Calculated properties

## SrLaIr [Cmcm, #63]
r2SCAN results
remark: without LO-TO splitting
maximum zone-center phonon frequency (no LO-TO splitting): 127 cm-1

## IrSb₃ (iridium triantimonide) [Im-3, #204], (111) biaxial strain, ε = -0.8%
PBEsol results
remark: without LO-TO splitting
maximum zone-center phonon frequency (no LO-TO splitting): 219 cm-1

## Ag₃AlGa₂O₆ [C2/m, #12], constrained to the Na₃AlGa₂O₆ lattice
r2SCAN results
remark: without LO-TO splitting
maximum zone-center phonon frequency (no LO-TO splitting): 649 cm-1

## Mg₂SSe [R-3m, #166], +1% biaxial strain in (0001), no Poisson relaxation
PBEsol results
remark: without LO-TO splitting
maximum zone-center phonon frequency (no LO-TO splitting): 338 cm-1